crystal & symmetry & method & G_Hill [GPa] & polycrystalline Young's modulus (Hill) [GPa] & C11 [GPa] & C12 [GPa] & C13 [GPa] & C33 [GPa] \\
\hline
B2In5Sb7 & R3m & MACE-MPA-0 (machine-learned potential) & 16.68 & 44.73 & 67.26 & 32.99 & 32.75 & 95.74 \\